DFT results

- monoclinic HfO₂(1̄11) hydroxylated to 2.3 bridged and 2.3 terminal OH groups/nm², O atom (in C2H6HfO2; bonded to C and Hf) of the adsorbed product of the step O-H* + O-Hf(OMe)3* → (O)2Hf(OMe)2* + MeOH (earlier: Hf(OMe)4 monomer binds at O-H and loses OMe as MeOH), adsorbed at an areal density of 0.76/nm²: r2SCAN on r2SCAN+rVV10 geometries (remark: the product may have lower forms) Bader charge of O (ground state) -1.24 e, Bader charge of O (with the core hole, counting its charge) -0.70 e, adsorbate's gain of Bader electrons with the core hole (which overstates the charge transfer) 0.25
- (101) surface of α-cristobalite SiO₂ with a single-silanol density of 4.9 nm⁻², O atom (in C6H20HfN3O3Sn; bonded to H, Sn and Hf) of the adsorbed product of the step Sn-O-H* + Hf(NMe2)4 → Sn-O-Hf(NMe2)3* + HNMe2 (earlier: SnCl4 binds at O-H and loses Cl as HCl, then H2O replaces the grafted group's Cl with OH, releasing HCl (three times)), adsorbed at an areal density of 0.61/nm²: r2SCAN on r2SCAN+rVV10 geometries (remark: the product may have lower forms) Bader charge of O (ground state) -1.32 e, Bader charge of O (with the core hole, counting its charge) -0.81 e, adsorbate's gain of Bader electrons with the core hole (which overstates the charge transfer) 0.12
- hydroxylated α-Al2O3(0001), with 15.3 bridging OH per nm², surface O atom (bonded to H and 2 Al, and to Hf of the adsorbate; donating 2 H bonds to O; level with the adsorbate-free surface's top heavy atom; one of 3 alike) beside intact adsorbed HfBr4, coverage 0.73 per nm²: r2SCAN on r2SCAN+rVV10 geometries Bader charge of O (ground state) -1.48 e, Bader charge of O (with the core hole, counting its charge) -0.94 e, range of the initial-state O 1s shifts over the like atoms (highest less lowest) 0.24 eV
- InGaZnO₄ (indium gallium zinc oxide) (No. 10), complex formed by F in an interstitial position and F in an interstitial position, q = -2 defect on the O lattice site having 2 Ga at d = 1.90 Å and 2 Zn at d = 1.99–2.34 Å, Ga/Zn row-ordered model: r²SCAN Bader charge of O (one atom 3.1 Å from the defect's centre) -1.31 e, Bader charge of O (mean over 2 atoms 3.3 Å from the defect's centre) -1.31 e, Bader charge of O (one atom 3.4 Å from the defect's centre) -1.30 e, Bader charge of O (mean over 2 atoms 3.5 Å from the defect's centre) -1.31 e, Bader charge of O (one atom 3.6 Å from the defect's centre) -1.30 e, Bader charge of Zn (one atom 3.6 Å from the defect's centre) 1.37 e